DFT results

| crystal | system | functional | remark | calculated band gap [eV] |
|---|---|---|---|---|
| CuMoO₄-III(100) slab | 4.6 Å thick | DFT-HSE06 | not the ground state | 2.00 |